Computed values

Compound  System  Functional  Shortest bond from adsorbate H to surface Ag [Å]
H adatom on clean Ag(111)  areal density of adsorbates: 0.87 nm⁻²  vdW-DF2  1.97